ZnSiP2 (P3m1) / PBE / E_f -0.18 eV per atom [experimental value: ZnSiP2 (I-42d): formation enthalpy = -123.9 kJ/mol]
Ga6In2Se5S3 (P3m1, #156), -1.5% biaxial strain parallel to (0001) / vdW-DF-cx / calculated band-gap energy 1.07 eV